r²SCAN run on GdNiAl (P-62m, #189) finished: enthalpy of formation = -0.5 eV per atom
r²SCAN run on V5ZnGa4 (P4/mmm) finished: density ρ = 6.98 g/cm³, E_compound − E_competing phases = -7 meV atom⁻¹, cohesion energy = 3.90 eV per atom, electronic density of states at the Fermi level N(EF) = 0.42 per eV per atom
r²SCAN run on LiCa4B3N6 (Im-3m), (211) surface (remark: may be polar) finished: surface energy γ = 1.5 J/m^2
r²SCAN run on Hf₃O (R-3c, #167) finished: resistivity scaling figure of merit ρ0 × λ = 38.4 10⁻¹⁶ Ω m², resistivity–mean free path product along the most favorable axis = 23.3 10⁻¹⁶ Ω m², ρ × λ (worst-case axis) = 57.0 10⁻¹⁶ Ω m², signed spin polarisation of the current (majority +, minority −) = 0.00 %